Calculated properties

CsIn$_9$As$_8$Te$_2$ in No. 119 by r²SCAN -> formation energy per atom -0.5 eV/atom
Ir6In2PbB3 in P-62m by r²SCAN -> formation energy per atom -0.2 eV/atom
Ti$_7$Si$_3$N$_9$ in No. 156 by r²SCAN -> formation energy per atom -1.6 eV/atom
Nb$_3$Mo$_2$Si$_3$C in No. 193 by r²SCAN -> formation energy per atom -0.6 eV/atom